Calculated properties

α-cristobalite SiO2(101) with 4.9 single silanols per nm², reaction O-H* + CoCp(CO)2 → O-Co(CO)2* + CpH (first ligand exchange), 1.63 nm² cell | r2SCAN+rVV10 | d(H–C) at the TS (bond formed): 1.19 Å | d(Co–O) at the TS (bond formed): 2.96 Å | TS bond length of the O–H bond that is cleaved: 1.96 Å | TS bond length r(Co–C), shortest of 5 bonds broken in the reaction: 2.06 Å | TS bond length r(Co–C), longest of 5 bonds broken in the reaction: 2.11 Å | lower bound on the imaginary mode frequency at the first-order saddle point: 80 1/cm
diamond(001) (2×1), H-covered apart from the site, reaction PH2* → PH* + H* (decomposition of an adsorbed fragment; the group's H moves to a surface C atom that is bonded to its site) at the two atoms of one dimer (C-PH2 and bare C), 1.01 nm² cell | r2SCAN+rVV10 | d(H–C) at the TS (bond formed): 1.62 Å | TS bond length of the P–H bond that is cleaved: 1.59 Å | lower bound on the imaginary mode frequency at the first-order saddle point: 1444 1/cm
otherwise bare InN(11$\bar{2}$0), reaction NH3(g) + CH3* → NH2* + CH4(g) (exchange with a surface group; the molecule's H atom bonds to the surface group's C atom, and the rest of the molecule stays on the surface) at a surface In atom, a neighbouring N bears H, 1.40 nm² cell | r2SCAN+rVV10 | d(H–C) at the TS (bond formed): 1.31 Å | TS bond length of the N–H bond that is cleaved: 1.51 Å | TS bond length of the In–C bond that is cleaved: 2.40 Å | lower bound on the imaginary mode frequency at the first-order saddle point: 1097 1/cm